{"formula": "unimolecular decomposition of GeF2Cl2(g) to GeF2Cl(g) and Cl(g)", "xc": "ωB97M-V//ωB97X-D3(BJ)", "remark": "not checked against measurements", "D_0 [eV]": 3.90}
{"formula": "amorphous Al2O3 surface with an OH density of 7.2 nm⁻²", "case": "MoCl5 adsorbed on a full inhibitor layer of bis(dimethylamino)dimethylsilane (bound by SiMe2(NMe2)2 + H* → SiC4H12N* + C2H7N; 1.8 per nm²), less one molecule per cell,, 1.11 nm² supercell, gas pressure 10 Pa", "xc": "transition-state theory on HSE06-D3(BJ)//r2SCAN+rVV10", "remark": "not checked against measurements; one patch of a glass that a learned potential made; the slab has a lower form; with estimated vibrations", "log10 θ_mol,eq (fractional, non-reactive) at 400 °C": -0.5}
{"formula": "pseudomorphic Pd_2ML/Mo(110) surface", "xc": "GGA-PBEsol", "remark": "the added element's arrangement is assumed", "E_vac − E_F [eV]": 5.35}
{"formula": "the aqueous equilibrium [Ge(H3SiO4)(OH)3] + H2O ⇌ [Ge(H3SiO4)(OH)4]⁻ + H⁺", "case": "ligand, in any protonation state: silicate", "xc": "ωB97M-V/C-PCM//B3LYP-D4 with no outer waters and a literature proton hydration energy", "remark": "the same calculation in ωB97M-V/SMD missed its lab check", "−log K_a at 25 °C": 6.3}